When Al5Ga3B2As10 [R3m, #160] is calculated with HSEsol (remark: doubtful: it includes the strain energy of another functional's geometry), the ΔH_mix relative to Ga4BAs5 (R3m) and Al4BAs5 (R3m) is 0.540 meV atom⁻¹.